First-principles data

Zn2SeTe (P3m1), (11-20) surface, 6.2 Å film | HSEsol | E_vac − E_CBM 3.3 eV
wurtzite AlP (P6_3mc, hexagonal), (10-10) face, 6.7 Å thick film | r2SCAN+D4 | E_vac − E_CBM 3.8 eV
Ga2Al3Sb5 (Imm2), (100) surface, 6.5 Å film | r2SCAN | E_vac − E_CBM 4.7 eV
trigonal Al6As5Sb (P31m, trigonal), (10-10) face, 18.3 Å thick film | SCAN | E_vac − E_CBM 3.8 eV
monoclinic S4SnZr (P2/m, monoclinic), isolated sheet, 2 ML | HSE03 | E_vac − E_CBM 6.3 eV
monoclinic ordered GeSe0.5Te0.5 (Cm, monoclinic), (010) face, 8.1 Å thick film | PBEsol | E_vac − E_CBM 4.1 eV
trigonal LaS3Y (P3m1, trigonal), (11-20) face, 6.7 Å thick film | PBEsol | E_vac − E_CBM 2.4 eV
AsGa, (110) slab, film thickness ~8 Å | revPBE | E_vac − E_CBM 3.6 eV
tetragonal O4PbW, (001) face, 12.3 Å thick film | LDA | E_vac − E_CBM 4.4 eV
trigonal Al3As2P (P3m1, trigonal), (11-20) face, 4.0 Å thick film | PBE+D3 | E_vac − E_CBM 3.5 eV
rhombohedral ordered Sn0.25Si0.25Ge0.5 (R3m, rhombohedral), (11-20) face, H-passivated thin film, t = 6.2 Å | r2SCAN | E_vac − E_CBM 3.2 eV
tetragonal ordered Ge0.5Si0.5O2 (P-42_1m, tetragonal), (001) face, 11.2 Å thick film | HSE06 | E_vac − E_CBM 5.0 eV
24H-CdI2, isolated sheet, 2 ML | optB88-vdW | E_vac − E_CBM 4.0 eV
low quartz (O2Si), (0001) face, 5.5 Å thick film | LDA | E_vac − E_CBM 5.0 eV; vs expt.: O2Si (amorphous): electron affinity = 0.9 eV (298 K)
tetragonal Ag4O4W (I4/mmm, tetragonal), (110) face, 9.9 Å thick film | revTPSS | E_vac − E_CBM 3.7 eV
monoclinic Sb2SeTe2 (Pm, monoclinic), isolated sheet, 2 ML | HSE06@PBE (remark: doubtful) | E_vac − E_CBM 4.4 eV
IPZr, neutral antisite Zr on the I sublattice in a sheet, supercell of 36 atoms | PBEsol (remark: doubtful) | E_vac − E_CBM 5.1 eV
γ-AlHO2 (Cmc2_1, orthorhombic), isolated sheet, 1 layer thick | HSE06@PBE | E_vac − E_CBM 1.1 eV
ordered In0.75Ga0.25Se, isolated sheet | PBE0@PBE | E_vac − E_CBM 3.6 eV
AsIn, (110) slab, thickness ≈ 9 Å, Sb substituted for the outermost As | MS2 | E_vac − E_CBM 3.9 eV
elpasolite Cl6Cs2InNa, (110) face, 11.1 Å thick film | HSE06@PBE | E_vac − E_CBM 3.5 eV
monoclinic ordered In0.25Ga0.5Al0.25P (Cm, monoclinic), (010) face, 7.8 Å thick film | HSE06@PBE | E_vac − E_CBM 3.5 eV
trigonal In2NP (P3m1, trigonal), (11-20) face, 7.8 Å thick film | HSE06 | E_vac − E_CBM 4.4 eV
tetragonal ordered In0.6Ga0.4As (I-4m2, tetragonal), (100) face, 8.5 Å thick film | PBE | E_vac − E_CBM 4.1 eV
2H-SiC (P63mc), (10-10) surface, 10.7 Å film, hydrogen-capped | PBEsol | E_vac − E_CBM 2.4 eV
FK, (110) slab, thickness ≈ 11 Å, Ag substituted for the outermost K | r2SCAN | E_vac − E_CBM 4.0 eV
orthorhombic AlAs3Ga2 (Cmc2_1, orthorhombic), (110) face, 11.8 Å thick film | LDA | E_vac − E_CBM 4.1 eV
zinc-blende HgTe, (110) face, 11.5 Å thick film | r2SCAN | E_vac − E_CBM 4.4 eV; vs expt.: HgTe (F-43m): electron affinity = 5.5 eV
Na3YCl6 (R-3), (11-20) surface, 3.5 Å film | r2SCAN | E_vac − E_CBM 1.7 eV
orthorhombic AlAsGa2Sb2 (Imm2, orthorhombic), (100) face, 4.3 Å thick film | r2SCAN | E_vac − E_CBM 4.0 eV
trigonal ordered Sc0.5In0.5N (P3m1, trigonal), (11-20) face, 5.3 Å thick film | B3LYP+D3(BJ)-ATM | E_vac − E_CBM 3.0 eV
AlN, (11-20) slab, thickness ≈ 8 Å, Sc substituted for the outermost Al | vdW-DF-cx | E_vac − E_CBM 1.2 eV